{"formula": "MgZn2SSe2", "sg": "P3m1, #156", "xc": "PBEsol", "formation energy per atom [eV per atom]": -0.73}
{"formula": "NbIrCoCu", "sg": "F-43m, #216", "xc": "PBEsol", "formation energy per atom [eV per atom]": -0.18}
{"formula": "K2OsO2F4", "sg": "C2/m", "xc": "PBEsol", "remark": "doubtful: two programs disagree under PBEsol", "formation energy per atom [eV per atom]": -2.06}
{"formula": "Zr2Nb2Ge3", "sg": "C2/m, #12", "xc": "r²SCAN-L", "remark": "doubtful: it includes the strain energy of another functional's geometry", "formation energy per atom [eV per atom]": -0.42}
{"formula": "CuBiS", "sg": "P1, #1", "xc": "r2SCAN", "formation energy per atom [eV per atom]": -0.18}
{"formula": "Ti2Sn2S7Se", "sg": "P3m1", "xc": "r²SCAN+D3(BJ)", "formation energy per atom [eV per atom]": -1.03}
{"formula": "CsKS", "sg": "Pnma, #62", "xc": "MS-PBEl", "formation energy per atom [eV per atom]": -1.07}
{"formula": "PbAl2O4", "sg": "P2_1/m, #11", "xc": "PBEsol", "formation energy per atom [eV per atom]": -2.53}